We ran PBEsol at r2SCAN's lattice on phosphorus substituting for oxygen in wurtzite ZnO (charge state 0, Cs symmetry) (remark: may depend on the cell's size and k-points) and found that its mean distance from P to 4 Zn neighbours (for the defect's P) is 2.246 Å.